Simulation summary

| Compound | Space group | Functional | Volume [Å³/atom] |
|---|---|---|---|
| monoclinic Ti47CrIn16 | Cm, no. 8 | r²SCAN | 18 |